DFT results

* a-InGaZnO4 obtained at a quenching rate of 3 K ps⁻¹, O atom (bonded to 2 Ga and 1 Zn; 3.57 Å from the defect) at interstitial H (charge +1; as a hydroxyl; nearest metals Zn at 2.4 Å, Zn at 2.5 Å, In at 2.6 Å, Ga at 2.9 Å and In at 3.0 Å): HSE06 on r²SCAN geometries (remark: such values missed their lab check; a learned potential made the glass; includes a lasting rearrangement of the glass) quadrupole coupling C_Q of ¹⁷O 4.44 MHz